Simulation summary

According to PET-MAD-S 1.6+D3(BJ) (machine-learned potential), KNaYScTe4 (space group P2/m, monoclinic) has a transverse speed of sound in a polycrystal of 2.112 km/s and an elastic Debye temperature of 220.4 K. According to DFT-PBEsol, Ge2Sn2TeSSe2 (space group Cm, monoclinic) has a transverse speed of sound in a polycrystal of 1.564 km/s and an elastic Debye temperature of 178.5 K. At the PET-MAD-S 1.6 (machine-learned potential) level, La3YLu2Se3S3 (space group Cm, monoclinic) shows a transverse speed of sound in a polycrystal of 2.360 km/s and an elastic Debye temperature of 271.1 K. According to DFT-PBEsol, Zn2Sb2O7 (space group C2/m, monoclinic) has a transverse speed of sound in a polycrystal of 2.248 km/s and an elastic Debye temperature of 309.5 K. At the PET-OMat-S (machine-learned potential) level, Mg2Cd3Se2S3 (space group Cm, monoclinic) shows a transverse speed of sound in a polycrystal of 2.061 km/s and an elastic Debye temperature of 231.7 K. At the DFT-PBEsol level, CdBeSe2 (space group Cm, monoclinic) shows a transverse speed of sound in a polycrystal of 2.288 km/s and an elastic Debye temperature of 272.3 K. According to DFT-PBEsol, Ba3SrHf2Se4S4 (space group P1, triclinic) has a transverse speed of sound in a polycrystal of 1.548 km/s and an elastic Debye temperature of 164.9 K. At the DFT-HSE06 level, HfAg (space group P21/m) shows a transverse speed of sound in a polycrystal of 1.244 km/s and an elastic Debye temperature of 154.8 K. At the DFT-PBEsol level, Ga2Al5P4As3 (space group R3m, rhombohedral) shows a transverse speed of sound in a polycrystal of 3.580 km/s and an elastic Debye temperature of 427.1 K. According to DFT-r2SCAN, GdCuMnGe2 (space group I-4m2, tetragonal) has a transverse speed of sound in a polycrystal of 2.686 km/s and an elastic Debye temperature of 341.3 K. According to PET-OMAD-S (machine-learned potential), SrCa3Sb4N4 (space group Cm, monoclinic) has a transverse speed of sound in a polycrystal of 2.514 km/s and an elastic Debye temperature of 301.7 K. According to PET-OMat-S (machine-learned potential), Co4HfV3 (space group Im-3m, cubic) has a transverse speed of sound in a polycrystal of 2.783 km/s and an elastic Debye temperature of 393.5 K. At the DFT-HSE06 level, InGa3P3Sb (space group P3m1) shows a transverse speed of sound in a polycrystal of 2.998 km/s and an elastic Debye temperature of 344.8 K. At the PET-OMAD-S (machine-learned potential) level, Mg4VPAs6 (space group Cm, monoclinic) shows a transverse speed of sound in a polycrystal of 1.745 km/s and an elastic Debye temperature of 202.5 K. At the SevenNet-0 (machine-learned potential) level, Ge4S7O (space group P1, triclinic) shows a transverse speed of sound in a polycrystal of 1.988 km/s and an elastic Debye temperature of 226.2 K. According to GFN1-xTB (tight binding), GaAl3P3Sb (space group Amm2) has a transverse speed of sound in a polycrystal of 3.088 km/s and an elastic Debye temperature of 364.2 K.